Task: estimate the r2SCAN+rVV10 result for Y8InSb3Te4 (R-3m).
Answer: bulk modulus K 62 GPa

Q: What does DFT-r2SCAN give for Hf2ZrSn (Cmcm)?
A: The bulk modulus K is 107 GPa.

Q: What does DFT-r2SCAN give for Ni6AgAl (P4/mmm)?
A: The bulk modulus K is 188 GPa.

Q: What does DFT-r2SCAN give for V2CoPt3 (Cmmm)?
A: The bulk modulus K is 215 GPa.

Task: estimate the DFT-r2SCAN result for Ho3Pd4Ge4 (Immm).
Answer: bulk modulus K 125 GPa

Q: What does r2SCAN+U give for Ca2BiNiO6 (P21/m)?
A: The bulk modulus K is 130 GPa.

Q: What does r2SCAN+U give for Dy2Co(SO4)2(TeO3)2 (P-1)?
A: The bulk modulus K is 50 GPa.

Task: estimate the DFT-r2SCAN result for Hf4FeRh3 (P4/mmm).
Answer: bulk modulus K 173 GPa

Task: estimate the DFT-r2SCAN result for W2Rh9Ga (P4/mmm).
Answer: bulk modulus K 276 GPa

Q: What does DFT-r2SCAN give for Ti2Fe2CoIrGa2 (P-4m2)?
A: The bulk modulus K is 197 GPa.

Task: estimate the DFT-r2SCAN result for Ti3Ir2Au (P4/mmm).
Answer: bulk modulus K 197 GPa

Task: estimate the DFT-r2SCAN result for BaY6Si3B6O24F2 (P3m1).
Answer: bulk modulus K 149 GPa

Task: estimate the DFT-r2SCAN result for Ca2La2N3 (C2/m).
Answer: bulk modulus K 74 GPa

Q: What does r2SCAN+rVV10 give for Mg3MnTe4 (Pmn21)?
A: The bulk modulus K is 40 GPa.

Q: What does DFT-r2SCAN give for CrNi6Zn (P4/mmm)?
A: The bulk modulus K is 195 GPa.

Q: What does DFT-r2SCAN give for La2Rh (R-3m)?
A: The bulk modulus K is 26 GPa.

Task: estimate the r2SCAN+rVV10 result for N2TeSe2 (C2/m).
Answer: bulk modulus K 14 GPa

Q: What does DFT-r2SCAN give for BaCaAu2 (P4/mmm)?
A: The bulk modulus K is 44 GPa.

Task: estimate the DFT-r2SCAN result for La4Au2N (I4/mmm).
Answer: bulk modulus K 71 GPa

Task: estimate the r2SCAN+rVV10 result for hafnium molybdate (HfMo2O8) (P-31c).
Answer: bulk modulus K 35 GPa

Q: What does DFT-r2SCAN give for Mn2Ir (Pnma)?
A: The bulk modulus K is 158 GPa.

Task: estimate the DFT-r2SCAN result for IrIn2Ga (I41/amd).
Answer: bulk modulus K 71 GPa

Task: estimate the DFT-r2SCAN result for FeCo3Ni8 (P-31m).
Answer: bulk modulus K 218 GPa

Task: estimate the DFT-r2SCAN result for Zr2NiP (P21/m).
Answer: bulk modulus K 162 GPa